Within r2SCAN, the neutral Y vacancy (site 2 of 3) in Y3Sc4AlN8 [P2] (32-atom cell) is found to have an average outward movement of the atoms coordinating the defect site of 0.144 angstrom and a greatest distance moved by any host atom of 0.204 angstrom.

The neutral Hf vacancy (site 2 of 3) in Hf3Nb4C2N5 [Cm] (42-atom cell) was studied in r2SCAN, where its average outward movement of the atoms coordinating the defect site equals 0.087 angstrom and its greatest distance moved by any host atom equals 0.197 angstrom.

Within r2SCAN, a neutral Cu-on-Ag antisite (next to 8 Ag and 4 In) in Ag4CuIn [Cm] (36-atom cell) is found to have an average outward movement of the atoms coordinating the defect site of -0.040 angstrom and a greatest distance moved by any host atom of 0.129 angstrom.

Within r2SCAN, a neutral Al-on-Ga antisite (next to 4 N) in Ga2Al6N7P [P3m1] (48-atom cell) is found to have an average outward movement of the atoms coordinating the defect site of -0.055 angstrom and a greatest distance moved by any host atom of 0.057 angstrom.